{"formula": "GePtS₃Se", "sg": "Pm", "case": "with the lattice vectors of ZrPtS₃Se", "xc": "r2SCAN+rVV10", "mean distance to the nearest neighbour [Å]": 2.391, "mean distance from the Ge site to its 8 nearest neighbours [Å]": 2.714}
{"formula": "Fe-Cu compound Fe₇Cu", "sg": "Fm3̄m", "xc": "rVV10", "density of states within about 0.2 eV of the Fermi level [states/eV per atom]": 1.304, "spin polarisation near the Fermi level [%]": -29.31, "largest spin moment on one atom [μB]": 2.473}
{"formula": "Y4ScSb5", "sg": "I4/m", "xc": "MACE-MPA-0 (machine-learned potential)", "volume [Å³ per atom]": 29}
{"formula": "Ag2ZnSiSSe3", "sg": "Cm", "xc": "GAM", "remark": "doubtful", "hole mass (harmonic mean over directions) [m_e]": 0.851}
{"formula": "Cu₂YGeP", "sg": "I4mm", "xc": "HISS", "density of states within about 0.2 eV of the Fermi level [states/eV per atom]": 0.231}
{"formula": "C₁₀H₁₄O₄Pt", "sg": "P1̄", "xc": "HSE06+D3", "remark": "doubtful", "electron effective mass [electron masses]": 2.55}
{"formula": "BaScIrO6", "sg": "P312", "xc": "revTPSS", "remark": "doubtful: it includes the strain energy of another functional's geometry", "formation energy [eV per atom]": -1.9}
{"formula": "AlIrLi2", "sg": "I4/mmm", "xc": "RPA@r2SCAN", "formation energy [eV per atom]": -0.3}
{"formula": "Y-Lu-Ru-Ni compound YLu₅Ru₄Ni₂", "sg": "I4/mmm", "xc": "SevenNet-0 (machine-learned potential)", "volume [Å³ per atom]": 19}
{"formula": "Ba-Ag-Ni-Al compound BaAgNiAl₅", "sg": "C2/m", "case": "+1.5% uniaxial deformation along [010], cell otherwise fixed", "xc": "LDA", "density of states within about 0.4 eV of the Fermi level [states/eV per atom]": 0.329}
{"formula": "Co-In-Ag-Ru compound Co₂InAg₃Ru₄", "sg": "Amm2", "case": "with the lattice vectors of Co₂InAg₃Cu₄", "xc": "HISS", "magnetic moment [μB per atom]": 1.2}
{"formula": "niobium tungsten platinum silicide Nb₃WPt₄Si₄", "sg": "Pm", "xc": "PBEsol", "density of states within about 0.4 eV of the Fermi level [states/eV per atom]": 0.571}
{"formula": "GeTiO4", "sg": "C2", "case": "on the lattice of GeSiO4", "xc": "r2SCAN", "remark": "doubtful", "hole mass (harmonic mean over directions) [m_e]": 4.151}
{"formula": "Ti3VC2P2", "sg": "P-3m1", "xc": "LDA", "density of states within about 0.4 eV of the Fermi level [states/eV per atom]": 0.457}
{"formula": "K₂SBr₃F₃", "sg": "Fmm2", "xc": "HSE06", "calculated band gap [eV]": 2.6}
{"formula": "scandium titanium oxide Sc₂Ti₂O₇", "sg": "Fd3̄m", "xc": "r2SCAN", "electron effective mass [electron masses]": 1.21}
{"formula": "cesium potassium silver arsenide Cs₃KAg₂As₂", "sg": "Pm", "case": "with the lattice vectors of Cs₃KAg₂P₂", "xc": "HSE06", "electron effective mass [electron masses]": 0.40}
{"formula": "tin gold hydride SnAu₂H₈", "sg": "P1̄", "xc": "rev-vdW-DF2", "volume [Å³ per atom]": 11}
{"formula": "Be₂HgS₂Te", "sg": "P3m1", "xc": "r2SCAN", "density of states within about 0.4 eV of the Fermi level [states/eV per atom]": 0.246}
{"formula": "Cu3Pb", "sg": "I4/mmm", "xc": "r2SCAN", "density of states within about 0.2 eV of the Fermi level [states/eV per atom]": 0.272, "mean Fermi velocity [10⁵ m/s]": 9.272, "energy relative to the Pmmn structure [meV/atom]": 87.96}
{"formula": "Mg-Mn-Co-Pt compound MgMnCoPt", "sg": "P4₂/mmc", "xc": "PBEsol", "volume [Å³ per atom]": 13}
{"formula": "tungsten tantalum selenide WTa₃Se₈", "sg": "P6̄m2", "xc": "r2SCAN+D3(BJ)", "volume [Å³ per atom]": 22}
{"formula": "Rb₂GeBr₄", "sg": "I4/mmm", "xc": "r2SCAN", "electron effective mass [electron masses]": 0.20}
{"formula": "Sr-Ir compound Sr₃Ir", "sg": "P6₃22", "xc": "HSE06", "remark": "without LO-TO splitting", "highest zone-center phonon [cm⁻¹]": 150}
{"formula": "BiSb₃S₂Se₂Te₂", "sg": "Pm", "xc": "HSE06+D3", "calculated band gap [eV]": 0.5}
{"formula": "AlGaNSb", "sg": "P2/m", "xc": "r2SCAN", "remark": "doubtful", "density of states within about 0.2 eV of the Fermi level [states/eV per atom]": 0.194}
{"formula": "calcium nickel cobalt carbide CaNiCoC₂", "sg": "I4̄m2", "xc": "r2SCAN", "formation energy [eV per atom]": 0.0}
{"formula": "Fe-Ni compound Fe₃Ni", "sg": "P2/m", "case": "+2% uniaxial deformation along [100], cell otherwise fixed", "xc": "MS1", "density of states within about 0.2 eV of the Fermi level [states/eV per atom]": 0.649, "mean Fermi velocity [10⁵ m/s]": 3.943, "spin polarisation near the Fermi level [%]": -52.21, "largest spin moment on one atom [μB]": 2.660}
{"formula": "Ge5MoRh4", "sg": "P4/mmm", "xc": "HSE06", "calculated band gap [eV]": 0.0}
{"formula": "magnesium lead zinc telluride MgPbZn₂Te₄", "sg": "Amm2", "xc": "r2SCAN", "calculated band gap [eV]": 0.6}
{"formula": "Bi₂Na₂O₂SSe", "sg": "Cmm2", "case": "Cmm2-ordered", "xc": "vdW-DF-cx", "remark": "doubtful: it includes the strain energy of another functional's geometry", "energy relative to the P4mm order [meV/atom]": 1.577}
{"formula": "In₈N₃As₄Bi", "sg": "P3m1", "xc": "OFR2", "density of states within about 0.4 eV of the Fermi level [states/eV per atom]": 0.171}